Within PET-OMAD-S (machine-learned potential), ZrTi5N6 (space group C2/m) (+1.2% uniaxial strain along [010]) is found to have an average volume per atom of 9.8 Å³/atom.
Within SCAN, orthorhombic InAlAsSb (space group Pmm2, No. 25) (+2.4% [001] uniaxial strain) is found to have an average volume per atom of 28.7 Å³/atom.
TaMoS2Se2 (space group P-6m2) was studied in LDA (remark: doubtful: it includes the strain energy of another functional's geometry), where its formation energy from the elements equals -0.90 eV/atom.
Within SevenNet-0 (machine-learned potential), tetragonal BaLaCu2O6 (space group P4/mmm, No. 123) is found to have a G_VRH of 57.28 GPa, a Hill-averaged Young's modulus of 151.3 GPa, an elastic stiffness constant C11 of 213.6 GPa, an elastic stiffness constant C12 of 109.8 GPa, an elastic stiffness constant C13 of 104.4 GPa and an elastic stiffness constant C33 of 205.3 GPa.